| compound | space group | system | functional | remark | result |
|---|---|---|---|---|---|
| Ag7In6 | R-3m, rhombohedral | (10-11) facet, 9.6 Å film | r2SCAN | - | average nearest-neighbour interatomic distance 2.844 Å; slab thickness between the outermost nuclei 9.533 Å; shortest nearest-neighbor distance 2.774 Å |
| MnFe7 | I4/mmm, tetragonal | (100) facet, 5.9 Å film | PBEsol | doubtful | average nearest-neighbour interatomic distance 2.389 Å; slab thickness between the outermost nuclei 3.954 Å; shortest nearest-neighbor distance 2.380 Å |
| Zr2PdAl2 | P4/mbm, tetragonal | (100) facet, 16.2 Å film | r2SCAN | - | average nearest-neighbour interatomic distance 2.625 Å; slab thickness between the outermost nuclei 15.07 Å; shortest nearest-neighbor distance 2.458 Å |
| MnCo | P-3m1, trigonal | (10-10) facet, 10.6 Å film | PBEsol | doubtful | average nearest-neighbour interatomic distance 2.382 Å; slab thickness between the outermost nuclei 9.144 Å; shortest nearest-neighbor distance 2.357 Å |
| Mg2ScSn3 | - | (100) film, about 9 Å thick ({110} on the underlying tetragonal axes), with Cd for the outermost Mg | PBEsol | - | average nearest-neighbour interatomic distance 3.077 Å; distance between the outermost atomic planes 7.101 Å; distance from a substituent to the closest unsubstituted atom of the slab 3.123 Å |
| Ti5NbCo4 | P4/mmm, tetragonal | (110) facet, 6.3 Å film | r2SCAN | doubtful | average nearest-neighbour interatomic distance 2.510 Å; slab thickness between the outermost nuclei 4.360 Å; shortest nearest-neighbor distance 2.388 Å |
| BaCaZn | C2/m, monoclinic | (110) facet, 8.5 Å film | r2SCAN | - | average nearest-neighbour interatomic distance 2.998 Å; slab thickness between the outermost nuclei 7.633 Å; shortest nearest-neighbor distance 2.440 Å |
| Fe2Co2PtNi | P-3m1, trigonal | (10-10) facet, 7.0 Å film | PBEsol | - | average nearest-neighbour interatomic distance 2.385 Å; slab thickness between the outermost nuclei 5.058 Å; shortest nearest-neighbor distance 2.323 Å |
| ScCuOS | R-3m | (11-20) surface, 5.4 Å film | HSE06 | - | average nearest-neighbour interatomic distance 2.142 Å; slab thickness between the outermost nuclei 4.145 Å; shortest nearest-neighbor distance 1.993 Å |
| Ti4AlSb | - | (110) film, about 10 Å thick (on the ordered crystal's own axes), with Ta for the outermost Ti | PBEsol | - | average nearest-neighbour interatomic distance 2.710 Å; distance between the outermost atomic planes 8.697 Å; distance from a substituent to the closest unsubstituted atom of the slab 2.615 Å |
| SrGeSe3 | C2/m, monoclinic | (001) facet, 9.4 Å film | r2SCAN | - | average nearest-neighbour interatomic distance 2.490 Å; slab thickness between the outermost nuclei 7.453 Å; shortest nearest-neighbor distance 2.290 Å |
| BaSrPtSi | R3m, rhombohedral | (11-20) facet, 6.4 Å film | r2SCAN | - | average nearest-neighbour interatomic distance 2.778 Å; slab thickness between the outermost nuclei 4.969 Å; shortest nearest-neighbor distance 2.339 Å |
| Ba2TaAs3 | Cmcm, orthorhombic | (100) facet, 6.4 Å film | r2SCAN | - | average nearest-neighbour interatomic distance 2.769 Å; slab thickness between the outermost nuclei 4.042 Å; shortest nearest-neighbor distance 2.511 Å |
| TiMnO4 | I-4m2, tetragonal | (100) facet, 3.7 Å film | r2SCAN | - | average nearest-neighbour interatomic distance 1.812 Å; slab thickness between the outermost nuclei 2.595 Å; shortest nearest-neighbor distance 1.768 Å |
| InGa3PSb3 | P1 | (010) surface, 8.5 Å film | r2SCAN | - | average nearest-neighbour interatomic distance 2.524 Å; slab thickness between the outermost nuclei 7.501 Å; shortest nearest-neighbor distance 2.340 Å |
| cobalt diselenide | P-3m1, trigonal | sheet, 3 layers | r²SCAN+rVV10 | - | average nearest-neighbour interatomic distance 2.348 Å; distance between the outermost atomic planes 13.11 Å; avg. interlayer spacing 5.244 Å |